Calculated properties

Zn₄P₆N₁₂S in I-43m / GW (G0W0@r2SCAN) / calculated minimum direct band gap: 6.45 eV / quasiparticle renormalization factor Z at the VBM: 0.80 / spectral weight of the quasiparticle peak at the CBM: 0.83 / calculated band-gap energy (incl. SOC): 6.26 eV / calculated minimum direct band gap with spin-orbit coupling: 6.44 eV
Cu₂KTeCl₈ in P-1 / r2SCAN+U+rVV10 / calculated minimum direct band gap: 0.36 eV / calculated band-gap energy (incl. SOC): 0.33 eV
RuUH₆ in R-3m / DFT (r2SCAN) / calculated minimum direct band gap: 0.54 eV / calculated band-gap energy (incl. SOC): 0.33 eV
RhMgKF₆ in Imma / hybrid DFT (HSE06) / calculated minimum direct band gap: 3.81 eV / calculated band-gap energy (incl. SOC): 3.74 eV
KFr₄Cl₅ in Immm / hybrid DFT (HSE06) / calculated minimum direct band gap: 5.62 eV / calculated band-gap energy (incl. SOC): 5.42 eV / calculated minimum direct band gap with spin-orbit coupling: 5.50 eV
Co₃Si₇ in Im-3m / DFT (r2SCAN) / calculated minimum direct band gap: 0.36 eV
TiInCuS₃ in P2₁/m / hybrid DFT (HSE06) / calculated minimum direct band gap: 0.65 eV / calculated band-gap energy (incl. SOC): 0.53 eV / calculated minimum direct band gap with spin-orbit coupling: 0.65 eV
NaCeBr4 in C2/m / hybrid DFT (HSE06) / calculated minimum direct band gap: 4.18 eV
Gd2CoZnAs2O2 in P-4m2 / hybrid DFT (HSE06) / calculated minimum direct band gap: 1.80 eV
TiBiAsO₅ in P-1 / hybrid DFT (HSE06) / calculated minimum direct band gap: 3.72 eV / calculated band-gap energy (incl. SOC): 3.29 eV / calculated minimum direct band gap with spin-orbit coupling: 3.60 eV
WYbBa₂O₆ in P-1 / hybrid DFT (HSE06) / calculated minimum direct band gap: 0.64 eV
TiAcCsS₄ in P2₁/m / r2SCAN+rVV10 / calculated minimum direct band gap: 2.66 eV / calculated band-gap energy (incl. SOC): 2.62 eV
CuCaP₂O₇ in P2₁/c / hybrid DFT (HSE06) / calculated minimum direct band gap: 4.30 eV
NpMg₃Li₂S₆ in C2/m / hybrid DFT (HSE06) / calculated minimum direct band gap: 2.90 eV
Cs4AuH3 in Pmmm / hybrid DFT (HSE06) / calculated minimum direct band gap: 2.39 eV / calculated band-gap energy (incl. SOC): 2.31 eV / calculated minimum direct band gap with spin-orbit coupling: 2.31 eV
RbK4I4Br in I4/m / r2SCAN+rVV10 / calculated minimum direct band gap: 4.53 eV / calculated band-gap energy (incl. SOC): 4.23 eV
Bi₂HgFr₄ in R-3m / hybrid DFT (HSE06) / calculated minimum direct band gap: 0.88 eV / calculated band-gap energy (incl. SOC): 0.36 eV / calculated minimum direct band gap with spin-orbit coupling: 0.36 eV
RhFe₂Li₃O₆ in C2/m / hybrid DFT (HSE06) / calculated minimum direct band gap: 3.04 eV
ZnK₂SiTe₄ in I-42m / hybrid DFT (HSE06) / calculated minimum direct band gap: 1.77 eV / calculated band-gap energy (incl. SOC): 1.43 eV / calculated minimum direct band gap with spin-orbit coupling: 1.75 eV
SnBiAgS₄ in Imma / hybrid DFT (HSE06) / calculated minimum direct band gap: 1.36 eV / calculated band-gap energy (incl. SOC): 0.76 eV / calculated minimum direct band gap with spin-orbit coupling: 1.35 eV
PuSrCsCl₆ in P-31c / hybrid DFT (HSE06) / calculated minimum direct band gap: 3.74 eV
Ge₂WF₈ in P-1 / hybrid DFT (HSE06) / calculated minimum direct band gap: 2.32 eV
CsIClF in R3m / hybrid DFT (HSE06) / calculated minimum direct band gap: 3.91 eV / calculated band-gap energy (incl. SOC): 3.54 eV / calculated minimum direct band gap with spin-orbit coupling: 3.66 eV
C₆H₄CdN₆O₈Pb₂ in C2/c / hybrid DFT (HSE06) / calculated minimum direct band gap: 5.09 eV / calculated band-gap energy (incl. SOC): 4.91 eV / calculated minimum direct band gap with spin-orbit coupling: 4.91 eV